Simulation summary

Q: What does r2SCAN give for S in an interstitial position in Ir2Co13 (No. 2) (remark: with the framework broken)?
A: The binding energy Eb of one inserted S atom is -2.15 eV.

Task: estimate the r2SCAN result for S in an interstitial position in TiZr2N (No. 71).
Answer: binding energy Eb of one inserted S atom 2.31 eV, effective volume of one added sulfur atom 13.5 Å3 and difference in total cell magnetic moment (with minus without one interstitial S atom) 0.00 Bohr magnetons

Task: estimate the r2SCAN result for S in an interstitial position in cubic magnesium germanide.
Answer: binding energy Eb of one inserted S atom -0.13 eV, effective volume of one added sulfur atom 24.8 Å3 and difference in total cell magnetic moment (with minus without one interstitial S atom) 0.00 Bohr magnetons

Task: estimate the r2SCAN result for interstitial S in Hf3GaC (Cmcm) (remark: with one C atom pushed out of its site, with the framework broken).
Answer: binding energy Eb of one inserted S atom 0.17 eV